Computed values

aqueous-phase complexation reaction Ti(OH)4(H2O)2 + C6H6O2 ⇌ Ti(C6H4O2)(OH)2(H2O)2 + 2 H2O, ligand, in any protonation state: catecholate
functional: ωB97M-V/C-PCM//B3LYP-D4 with no outer waters
remark: not checked against measurements, and ωB97M-V/SMD's mean absolute error on binding constants is 8.1 log units
log10 of the equilibrium constant at 25 °C: 5.9

the aqueous equilibrium [MoO4]²⁻ + H2O2 ⇌ [MoO3(O2)]²⁻ + H2O, ligand, in any protonation state: peroxide
functional: r²SCAN-D4/SMD//B3LYP-D4 with no outer waters
remark: not checked against measurements, and ωB97M-V/SMD's mean absolute error on binding constants is 8.1 log units
log10 of the equilibrium constant at 25 °C: 3.7

aqueous speciation reaction [RuOF3(OH)(H2O)] + HF = [RuOF4(H2O)] + H2O
functional: r²SCAN-D4/SMD//B3LYP-D4 with 12 explicit outer waters
remark: not checked against measurements, and ωB97M-V/SMD's mean absolute error on binding constants is 1.8 log units; a closed shell was kept, though an open one is lower; spin-contaminated
log10 of the equilibrium constant at 25 °C: -5.9

aqueous speciation reaction [NbO(O2)(OH)(H2O)3] + H2O2 = [Nb(O2)2(OH)(H2O)3] + H2O, ligand, in any protonation state: peroxide
functional: ωB97M-V/C-PCM//B3LYP-D4 with no outer waters
remark: not checked against measurements, and ωB97M-V/SMD's mean absolute error on binding constants is 8.1 log units
log10 of the equilibrium constant at 25 °C: 3.5

the aqueous equilibrium [VO2Cl(OH)]⁻ + Cl⁻ + H⁺ ⇌ [VO2Cl2]⁻ + H2O
functional: ωB97M-V/C-PCM//B3LYP-D4 with no outer waters and a literature proton hydration energy
remark: not checked against measurements, and ωB97M-V/SMD's mean absolute error on binding constants is 8.1 log units
log10 of the equilibrium constant at 25 °C: 1.1

Ti(OH)4(H2O)2(aq) + H⁺ + HSO4⁻ = TiO(SO4)(H2O)4(aq) + H2O, ligand, in any protonation state: sulfate
functional: ωB97M-V/SMD//B3LYP-D4 with 12 explicit outer waters
remark: not checked against measurements, and ωB97M-V/SMD's mean absolute error on binding constants is 1.8 log units
log10 of the equilibrium constant at 25 °C: 10.3
standard Gibbs energy of reaction at 25 °C: -59.0 kJ/mol